DFT results

[PET-OMat-S (machine-learned potential)] Si5GeC6 in P31m: energy of mixing from SiC and GeC in the P63mc structure = 1.949 meV/atom